When YAg₂In (I4/mmm) is calculated with DFT (r2SCAN), the unit-cell edge length a is 4.916 angstrom, the cell parameter along the c axis is 6.953 angstrom, the D_calc is 8.291 g/cc, the mean nearest-neighbour distance is 3.010 angstrom and the average distance d_avg from Ag to the 8 nearest atoms is 3.010 angstrom.
When In6N3PAs2 (P31m) is calculated with DFT (r2SCAN), the electronic density of states near the Fermi level (within about 0.4 eV) is 0.126 states/eV per atom.
When BaMg₂AuZn (I4mm) is calculated with DFT (r2SCAN), the ρ_ab (phonon-limited, 300 K) is 23.37 micro-ohm cm, the phonon resistivity ρ_ph parallel to c at T = 300 K is 28.92 micro-ohm cm, the electron-phonon coupling strength λ is 0.529 and the average distance an electron travels between collisions at 300 K is 5.988 nm.
As measured, Bi2S3 (Pnma) has a smallest direct gap of 1.7 eV (electrodeposited film). We ran r2SCAN+D3(BJ)-ATM on stibnite-type bismuth sulphide (ε = -2.4% along [001], all other strain components zero) and found that its computed minimum vertical band gap is 1.614 eV.
When CaGeI₄ (C2/m) is calculated with rVV10, the compression modulus is 18 GPa.
When Gd₃Rb₂TlS₆ (C2/m) is calculated with hybrid DFT (HSE06), the compression modulus is 44 GPa.
When ZrVSn (P4/nmm) is calculated with HISS, the computed bandgap is 0.00 eV.
We ran DFT (PBEsol) on Fr₃At₂IBr₃Cl₃ (Cm) and found that its mean clamped-ion dielectric constant is 3.850 and its zero-frequency electronic refractive index (directional average) is 1.962.